Calculated properties

Calculations on In3Y4Fe2 [P2/m] with HSE06 yield a density of electronic states g(E) within roughly 0.2 eV on either side of the Fermi level of 0.438 states/eV per atom, a spin polarization near the Fermi level of -9.92 % and a maximum local spin moment of 2.948 μB. Calculations on CsMg3ZnNAs2 [Pmm2] with HSE06 yield a calculated band gap E_g of 0.61 eV. Calculations on Co1 S5 U2 [C2/c] (under biaxial strain of +4.5% in the (001) plane, other dimensions fixed) with r2SCAN yield a magnetic moment per atom of 0.62 μB/atom. Calculations on Fe2 Ga1 Hf2 Ir2 Tl1 [P-4m2] with r2SCAN yield a mean atomic volume of 15.4 Å3/atom.